We ran DD-PBE0 on HSE06 geometries on the complex formed by Sn incorporated on the Si sublattice and As incorporated on the Si sublattice in alpha-quartz silicon(IV) oxide (charge 0, spin 1/2, about C1 symmetry, nucleus: Sn with 4 O at 1.90 to 1.93 Å, part of the defect, 3.25 Å from the atom with the most spin) (remark: this charge is never the stable one; the isotropic part lacks core polarization) and found that its isotropic ¹¹⁹Sn hyperfine coupling constant A_iso is -9.33 MHz and its anisotropic ¹¹⁹Sn hyperfine coupling constant b (A∥ = a + 2b) is -0.99 MHz.

When Sn on Hf's site next to W on Hf's site in monoclinic HfO2 (P21/c) (charge 0, spin 1, about C1 symmetry, nucleus: Sn with 7 O at 2.03 to 2.35 Å, part of the defect, 3.41 Å from the atom with the most spin) is calculated with PBEsol on HSE06 geometries (remark: the isotropic part lacks core polarization), the isotropic ¹¹⁹Sn hyperfine coupling constant A_iso is -943 MHz and the anisotropic ¹¹⁹Sn hyperfine coupling constant b (A∥ = a + 2b) is -4.75 MHz.

We ran DD-PBE0 on HSE06 geometries on Rh incorporated on the Sn sublattice in cassiterite (tin(IV) oxide) (charge 0, spin 1/2, about D2h symmetry, nucleus: Sn with 6 O at 2.06 to 2.07 Å, 4.76 Å from the atom with the most spin, mean of 4 alike) (remark: the isotropic part lacks core polarization) and found that its isotropic ¹¹⁹Sn hyperfine coupling constant A_iso is 1.24 MHz and its anisotropic ¹¹⁹Sn hyperfine coupling constant b (A∥ = a + 2b) is -0.27 MHz.

We ran HSE on Sn on In's site next to interstitial O in bixbyite In2O3 (Ia-3) (charge 0, spin 1/2, on the In site with 6 O at a mean 2.19 Å, about C1 symmetry, nucleus: Sn with 7 O at 2.04 to 2.22 Å, part of the defect, 2.04 Å from the atom with the most spin) (remark: this charge is never the stable one; the isotropic part lacks core polarization) and found that its isotropic ¹¹⁹Sn hyperfine coupling constant A_iso is 310 MHz and its anisotropic ¹¹⁹Sn hyperfine coupling constant b (A∥ = a + 2b) is 8.79 MHz.

When the complex formed by the N vacancy and Sn incorporated on the Ga sublattice in wurtzite gallium mononitride (P63mc) (charge +1, spin 1/2, about C1 symmetry, nucleus: Sn with 3 N at 2.10 to 2.13 Å, part of the defect, 3.04 Å from the atom with the most spin) is calculated with HSE (remark: the isotropic part lacks core polarization), the isotropic ¹¹⁹Sn hyperfine coupling constant A_iso is -1221 MHz and the anisotropic ¹¹⁹Sn hyperfine coupling constant b (A∥ = a + 2b) is -120 MHz.